First-principles data

At the PBE+D3(BJ) level, LaTe3 in Cmcm shows a near-Fermi-level density of states (DOS, window half-width ≈ 0.2 eV) of 0.247 states/eV per atom.